{"compound": "BeLa3CrS7", "space_group": "P63", "system": "neutral sulfur vacancy (site 1 of 3), 24-atom simulation cell", "method": "HSE06", "remark": "not the ground state", "calculated E_LUMO − E_HOMO [eV]": 1.575, "net spin magnetization integrated over the cell [Bohr magnetons]": 8, "highest spin moment of any atom [Bohr magnetons]": 3.602}
{"compound": "Ag2Cr3TaS8", "space_group": "R-3m", "system": "neutral chromium-on-silver antisite, 28-atom simulation cell", "method": "r²SCAN+rVV10", "calculated E_LUMO − E_HOMO [eV]": 0.000}
{"compound": "BiSeO", "space_group": "I4/mmm", "system": "P substituting for Se, 1 in 10", "method": "vdW-DF-cx", "remark": "doubtful: the moment doesn't fit the electron count, so bands are partly filled on this k-mesh", "calculated E_LUMO − E_HOMO [eV]": 0.000}
{"compound": "Bi4Ta2O11", "space_group": "P-1", "system": "germanium at the bismuth position (site 3 of 4), site fraction 1/8", "method": "ωB97X", "calculated E_LUMO − E_HOMO [eV]": 6.853, "net spin magnetization integrated over the cell [Bohr magnetons]": 1, "highest spin moment of any atom [Bohr magnetons]": 0.371}